According to r²SCAN, Al2Pd (Im-3m) has a magnetic moment per atom of 0.00 μB/atom.

According to r²SCAN+rVV10, CdCO2I2 (P21/c) has a magnetic moment per atom of 0.00 μB/atom.

At the HSE06 level, Cu3PSSe3 (Cm) shows a magnetic moment per atom of 0.00 μB/atom.

At the r²SCAN+rVV10 level, Cl2F4Sr3 (I4/mmm) shows a magnetic moment per atom of 0.00 μB/atom.

According to r²SCAN+rVV10, Cs3HI2 (Amm2) has a magnetic moment per atom of 0.00 μB/atom.

According to r²SCAN, B10Fe7Mn3 (Pccn) has a magnetic moment per atom of 1.00 μB/atom.

At the r²SCAN level, AuMo2Ti (P4_2/mmc) shows a magnetic moment per atom of 0.00 μB/atom.

At the r²SCAN+U level, Ti2RuO6 (P42/mnm) shows a magnetic moment per atom of 0.00 μB/atom.